Calculated properties

* ordered Hf0.25Zr0.75O2 in No. 38: DFT (r2SCAN) (remark: doubtful) directional harmonic mean hole mass ⟨1/m_h*⟩⁻¹ 1.592 m_e